Computed values

According to r2SCAN+rVV10, a freestanding Hf0.5Zr0.5O2 membrane with (010) faces and 7 cation layers, derived from the monoclinic P21/c polymorph (Hf and Zr ordered on alternating planes, unpassivated) (remark: this method missed its lab check) has a relative change in interlayer spacing from the bulk value for cation layers 1 and 2 (layer 1 at the surface, mean of the two faces) of -8.0 %, a relative change in interlayer spacing from the bulk value for cation layers 2 and 3 (layer 1 at the surface, mean of the two faces) of 1.5 % and a relative change in interlayer spacing from the bulk value for cation layers 3 and 4 (layer 1 at the surface, mean of the two faces) of -0.3 %.
At the optB88-vdW//rev-vdW-DF2 level, the reaction Ru(cyclo[C(C(CH3)2)CHCHC(CH3)CHCH])(tmm)* → Ru(tmm)* + cyclo[C(C(CH3)2)CHCHC(CH3)CHCH]* on Ru(0001) (tmm: trimethylenemethane) (remark: the same calculation in rev-vdW-DF2 missed its lab check) shows an activation energy (Ea) relative to the adsorbed reactant state of 0.80 eV.
According to DFT (LDA), rock-salt GaN co-doped with 4.17 at.% Li and 8.33 at.% Zr (cation basis) (zero external stress, random alloy modelled by one Ga42Zr4Li2N48 SQS) (remark: not checked against measurements) has an a-axis length of 4.229 Å.
At the LAK on r2SCAN geometries level, a Ga atom (neighbours O at 1.79, 1.83 and 1.93 Å; nearest metal Zn at 2.82 Å; 1.78 Å from the defect) with the most spin in its sphere at an O vacancy (charge +1; the missing O was bonded to 1 Ga and 2 Zn; nearest metals Ga at 1.8 Å, Zn at 1.8 Å, Zn at 1.8 Å, Zn at 3.1 Å and Zn at 3.4 Å) in amorphous Ga-Zn oxide (Ga:Zn = 1:5) (remark: a learned potential made the glass; this form is never the stable one in HSE06) shows a local s spin magnetization inside the PAW sphere of 0.053 electrons, a p component of the local spin magnetization in the PAW sphere of 0.066 electrons and a nd↑ − nd↓ in the atom's PAW sphere of 0.012 electrons.